Calculated properties

We ran r²SCAN on ReP3 in Pnma and found that its mean electron effective mass is 0.58 electron masses.
When AgVTeO5 in P21/c, #14 is calculated with r²SCAN, the mean electron effective mass is 4.20 electron masses.
We ran r²SCAN on La2MgO4 in Cmce, #64 and found that its mean electron effective mass is 1.00 electron masses.
We ran r²SCAN on CaIn2F8 in C2/m, #12 and found that its mean electron effective mass is 0.61 electron masses.
When AgPdInO4 in Imma, #74 is calculated with r²SCAN, the mean electron effective mass is 0.48 electron masses.
When Mn5O9F in P1 is calculated with r2SCAN+U+rVV10, the mean electron effective mass is 1.80 electron masses.
We ran r²SCAN on Li2CuSbS4 in I-42m, #121 and found that its mean electron effective mass is 0.51 electron masses.
We ran r2SCAN+rVV10 on Cs5H2F3 in C2/m, #12 and found that its mean electron effective mass is 0.85 electron masses.
When TlInCr2O8 in C2/m, #12 is calculated with r²SCAN, the mean electron effective mass is 2.90 electron masses.
When Cs3Ca2I2Br5 in I4/mmm, #139 is calculated with r2SCAN+rVV10, the mean electron effective mass is 0.73 electron masses.
We ran r2SCAN+rVV10 on AgBiPdSe3 in P212121 and found that its mean electron effective mass is 0.51 electron masses.
When LaNb7O19 in P321 is calculated with r²SCAN, the mean electron effective mass is 3.20 electron masses.
When Zr2Te4O11Cl2 in P-1, #2 is calculated with r2SCAN+rVV10, the mean electron effective mass is 1.80 electron masses.
When AgInW2O8 in C2/c, #15 is calculated with r²SCAN, the mean electron effective mass is 1.80 electron masses.
We ran r²SCAN on LiCu2F5 in Cmcm, #63 and found that its mean electron effective mass is 7.60 electron masses.
When Fe(SeO4)F in C2/c, #15 is calculated with r2SCAN+U, the mean electron effective mass is 4.70 electron masses.
When Na4AgTeO6 in C2/c is calculated with r²SCAN, the mean electron effective mass is 7.30 electron masses.
When KCeMnWO6 in R3m is calculated with r2SCAN+U, the mean electron effective mass is 6.70 electron masses.
We ran r2SCAN+rVV10 on AgIn2PSe2 in I-4m2, #119 and found that its mean electron effective mass is 0.07 electron masses.
We ran r²SCAN on Tl2CaCdF6 in P4/mmm, #123 and found that its mean electron effective mass is 0.54 electron masses.
We ran r²SCAN on BeSiO3 in Ibam, #72 and found that its mean electron effective mass is 0.52 electron masses.
When YAgTeS in R-3m, #166 is calculated with r2SCAN+rVV10, the mean electron effective mass is 0.75 electron masses.
We ran r²SCAN on Ba4Nb2TcO12 in R3m, #160 and found that its mean electron effective mass is 12.00 electron masses.
We ran r²SCAN on K3Ho2ScO6 in C2/m, #12 and found that its mean electron effective mass is 0.74 electron masses.